Computed values

| Compound | Symmetry | Functional | Remark | Result |
|---|---|---|---|---|
| Y6SbTe3S2 | C2/m | r2SCAN+rVV10 | - | formation energy -1.78 eV per atom |
| C2H9AsN4O4S | P-1 | r2SCAN+rVV10 | - | nearest neighbours (H–N) 1.01 Å; nearest neighbours (H–O) 1.01 Å; nearest neighbours (C–N) 1.31 Å; nearest neighbours (As–O) 1.66 Å; nearest neighbours (C–S) 1.69 Å |
| Zr3Zn5 | Amm2 | r2SCAN | - | permittivity at 633 nm (ε1) -1.3; permittivity at 633 nm (ε2) 23 |
| CaP3 | C2/m | r2SCAN | elastically unstable | elastic constant (C44) -4.3 GPa; elastic constant (C55) 42.3 GPa; elastic constant (C66) 49.4 GPa; elastic constant (C15) -3.5 GPa; elastic constant (C25) 5.5 GPa; elastic constant (C35) 15.4 GPa |
| CsTl2ZnCl5 | I4/mcm | r2SCAN+rVV10 | - | energy above hull 0.0 meV/atom; cohesive energy 3.12 eV/atom; density 5.01 g/cm³; formation energy with spin-orbit coupling -1.555 eV/atom |
| La3GdN4 | P1 | r2SCAN | - | formation energy -1.57 eV per atom |
| BaCeAuTeSe2 | Cmcm | r2SCAN+rVV10 | - | nearest neighbours (Au–Se) 2.63 Å; nearest neighbours (Au–Te) 2.79 Å; nearest neighbours (Ce–Se) 3.02 Å; nearest neighbours (Ba–Se) 3.34 Å |
| MoCrGa | I4mm | r2SCAN | - | volume 14.2 Å³ per atom |
| UTe2Br2 | P-1 | r2SCAN+rVV10 | - | nearest neighbours (Te–Te) 2.70 Å; nearest neighbours (U–Br) 2.87 Å |
| CaCuSn2 | Cmcm | r2SCAN | - | volume 24.0 Å³ per atom |
| Ca3Rh2As3 | Cmcm | r2SCAN | - | mean Bader basin volume (Ca) 13.7 Å³; mean Bader basin volume (Rh) 22.7 Å³; mean Bader basin volume (As) 25.6 Å³ |
| YNiGa | P-62m | r2SCAN | - | states at the Fermi level per eV per atom of its element (Y 4d) 0.85; states at the Fermi level per eV per atom of its element (Ni 3d) 0.52; states at the Fermi level per eV per atom of its element (Ga 4s) 0.030; states at the Fermi level per eV per atom of its element (Ga 4p) 0.69 |